Within r²SCAN, La2Au3ZnGe4 (P-4m2) is found to have a states at Fermi level with spin-orbit coupling of 0.29 per eV per atom.
Within r²SCAN, Nb3Fe8Pt (P3m1) is found to have a states at Fermi level with spin-orbit coupling of 1.02 per eV per atom and a cohesive energy with spin-orbit coupling of 5.17 eV/atom.
CaYAu2 (P4/mmm) was studied in r²SCAN, where its states at Fermi level with spin-orbit coupling equals 0.54 per eV per atom.
HfTiNbZn (P4mm) was studied in r²SCAN, where its states at Fermi level with spin-orbit coupling equals 0.97 per eV per atom and its cohesive energy with spin-orbit coupling equals 4.71 eV/atom.
V12GaSn3 (Pmmm) was studied in r²SCAN, where its states at Fermi level with spin-orbit coupling equals 0.65 per eV per atom.
Within r2SCAN+rVV10, KGaSb (Pmmn) is found to have a states at Fermi level with spin-orbit coupling of 0.19 per eV per atom.
TiRhPtCu (F-43m) was studied in r²SCAN, where its states at Fermi level with spin-orbit coupling equals 0.28 per eV per atom and its cohesive energy with spin-orbit coupling equals 5.41 eV/atom.
Within r²SCAN, Rh6Pt (C2/m) is found to have a states at Fermi level with spin-orbit coupling of 1.30 per eV per atom and a cohesive energy with spin-orbit coupling of 5.26 eV/atom.